gas-phase reaction C6H5NH2 + SiCl(OSiH3)3 → HCl + Si(OSiH3)3(NHC6H5), second reactant: a molecular model of a chloride; surface modeled: silica; ωB97X-D3(BJ); TS entropy at 298 K and 1 bar relative to separated reactants (singlet pathway, step 2 of 2) -225.3 J/(mol K); ΔE_ZPE (separated reactants → transition state of singlet step 2 of 2) -5.3 kJ mol⁻¹